the reaction Ir(C2H4)2(Cp)* → Ir(C2H4)2* + (Cp)* on Ir(211) precovered with 5.5 H per nm², 1.82 nm² cell by optB88-vdW//rev-vdW-DF2 (remark: the same calculation in rev-vdW-DF2 missed its lab check on clean surfaces' barriers; an adsorbate's ring lies on the surface, and has nearly left its metal; the barrier may be far too high, as the path may not begin at the reactant's lowest pose) → activation energy (E$_{a}$) relative to the adsorbed reactant state 1.31 eV
the reaction HCl* → Cl* + H* on Si-terminated PtSi(011) (axes b < a < c) precovered with 10.1 Si per nm², 1.58 nm² cell by rev-vdW-DF2 (remark: this method missed its lab check on clean surfaces' barriers) → activation energy (E$_{a}$) relative to the adsorbed reactant state 0.05 eV, transition-state energy relative to the separately adsorbed products 1.62 eV, saddle-point energy with respect to the gaseous reactant -0.29 eV, ΔE$_{TS}$ relative to the clean surface (gas-phase reference for both) -0.19 eV
reaction CoCp2* → Co(cyclo[CCHCHCHCH])(Cp)* + H* on Co/Si-terminated CoSi(100) precovered with 10.2 H per nm², periodic surface cell of 1.56 square nanometres by optB88-vdW//rev-vdW-DF2 (remark: the same calculation in rev-vdW-DF2 missed its lab check on clean surfaces' barriers; includes a transfer of charge that depends on the cell, and is probably overstated) → activation energy (E$_{a}$) relative to the adsorbed reactant state 0.60 eV
(CH$_{3}$)$_{3}$CNH$_{2}$(ad) → (CH$_{3}$)$_{3}$CNH(ad) + H(ad) on EtCp/Mo(110) (EtCp precoverage 2.3 × 10¹⁴ cm⁻²), periodic surface cell of 1.75 square nanometres by optB88-vdW//rev-vdW-DF2 (remark: the same calculation in rev-vdW-DF2 missed its lab check on clean surfaces' barriers) → activation energy (E$_{a}$) relative to the adsorbed reactant state 0.78 eV
reaction Cu(hfac)* → Cu* + hfac* on Al/Cu-terminated η2-CuAl(001) (axes b < c < a), hfac: hexafluoroacetylacetonate by optB88-vdW//rev-vdW-DF2 (remark: the same calculation in rev-vdW-DF2 missed its lab check) → activation energy (E$_{a}$) relative to the adsorbed reactant state 0.77 eV
reaction Ti(N(CH3)2)2Cl2* → Ti(N(CH3)2)Cl2* + N(CH3)2* on Si-terminated C54-TiSi2(111) precovered with 8.8 Si per nm², periodic surface cell of 1.36 square nanometres by rev-vdW-DF2 (remark: this method missed its lab check on clean surfaces' barriers; DFT didn't follow the whole path) → activation energy (E$_{a}$) relative to the adsorbed reactant state 0.27 eV, saddle-point energy with respect to the gaseous reactant -0.59 eV
Al(CH$_{3}$)Cl(a) → AlCl(a) + CH$_{3}$(a), RuAl(110), Al/Ru termination by r2SCAN+rVV10//rev-vdW-DF2 (remark: the same calculation in rev-vdW-DF2 missed its lab check; the slab's lower magnetic state isn't used) → activation energy (E$_{a}$) relative to the adsorbed reactant state 0.13 eV
the reaction RuOF4* → RuF4* + O* on Ru(0001) precovered with 11.8 F per nm², 1.02 nm² cell by rev-vdW-DF2 (remark: this method missed its lab check on clean surfaces' barriers) → activation energy (E$_{a}$) relative to the adsorbed reactant state 1.18 eV, saddle-point energy with respect to the gaseous reactant 0.94 eV
the reaction Sc(acac)3* → Sc(acac)2* + acac* on Al/Sc-terminated Al3Sc(111) precovered with 1.5 acac per nm², 2.03 nm² cell, acac: acetylacetonate by r2SCAN+rVV10//rev-vdW-DF2 (remark: the same calculation in rev-vdW-DF2 missed its lab check on clean surfaces' barriers; the saddle has no imaginary mode on a rigid slab; DFT didn't follow the whole path) → activation energy (E$_{a}$) relative to the adsorbed reactant state 1.32 eV, saddle-point energy with respect to the gaseous reactant -1.18 eV, ΔE$_{TS}$ relative to the clean surface (gas-phase reference for both) 1.21 eV
the reaction AlH(CH3)Cl* → AlH(CH3)* + Cl* on Al-terminated Ni2Al3(10-11) by RPBE//rev-vdW-DF2 (remark: an earlier saddle may be higher) → activation energy (E$_{a}$) relative to the adsorbed reactant state 0.26 eV, saddle-point energy with respect to the gaseous reactant -1.47 eV
SiH$_{3}$SiHSiH$_{2}$(a) → SiH$_{2}$SiH(a) + SiH$_{3}$(a), CoSi$_{2}$(110), Co/Si termination by rev-vdW-DF2 (remark: this method missed its lab check; the saddle is mainly another motion than the bond's breaking) → activation energy (E$_{a}$) relative to the adsorbed reactant state 0.06 eV
CH$_{3}$CH$_{2}$OH* → CH$_{3}$CH$_{2}$O* + H* on Pt(111) by optB88-vdW//rev-vdW-DF2 (remark: the same calculation in rev-vdW-DF2 missed its lab check) → activation energy (E$_{a}$) relative to the adsorbed reactant state 0.88 eV, saddle-point energy with respect to the gaseous reactant 0.15 eV